When O at the (10-13)[1-210] symmetric tilt grain boundary in hcp Ru (1.5 solute atoms per nm²) is calculated with GGA-PBEsol (remark: the same calculation in r2SCAN missed its lab check), the E_seg at the most stable site (reference: most stable site in bulk Ru, negative = bound) is -1.16 eV.